DFT results

Crystal  Space group  Case  Functional  Remark  Result
(OH + H)/Si(100)-(2×1) with one pair on every dimer and all pairs oriented alike along the row  -  band of the symmetric C-H stretch of CH2 bonded to C and N (the lower in wavenumber of 2 such; one mode per cell) at the reacting site after the step O-H* + Hf(NEtMe)4 → O-Hf(NEtMe)3* + HNEtMe, 1.2 nm² cell  r2SCAN+rVV10  not checked against measurements; this method's intensities are noisy on Si and Ge, and weak ones by twofold or more; the product may have lower forms  IIR per cell (E ⊥ surface) 8.1 km/mol
CuAl2  I4/mcm  Ga migration by the vacancy mechanism, on Al's site, paired with a vacancy of Al  PBEsol on r2SCAN geometries  the same calculation in r2SCAN missed its lab check; an upper bound  activation energy of diffusion at a fixed vacancy concentration 0.56 eV